Computed values

Calculations on the band of the Ge-O stretch of OH bonded to Ge (mixed with the motion of the slab's own bonds; the lower in wavenumber of 2 such; one mode per cell) at the reacting site after the step Ge-O-H* + Hf(NMe2)4 → Ge-O-Hf(NMe2)3* + HNMe2 (earlier: GeCl4 binds at O-H and loses Cl as HCl, then H2O replaces the grafted group's Cl with OH, releasing HCl (three times)) on α-cristobalite SiO2(101) with 4.9 single silanols per nm² (1.6 nm² cell) with GGA-PBEsol (remark: the product may have lower forms) yield a mean length of the stretching bonds of 1.771 Å.